DFT results

Si2CN4 (space group Aea2), Si-site Pb by DD-RSH-CAM (remark: this charge state isn't settled) -> r_min(Pb–N), charge state q = +1 2.03 angstrom, displacement of Pb from the lattice site in charge state +1 0.50 angstrom, r_min(Pb–N), charge state q = 0 2.05 angstrom, displacement of Pb from the lattice site in charge state 0 0.32 angstrom, r_min(Pb–N), charge state q = -2 2.27 angstrom, displacement of Pb from the lattice site in charge state -2 0.87 angstrom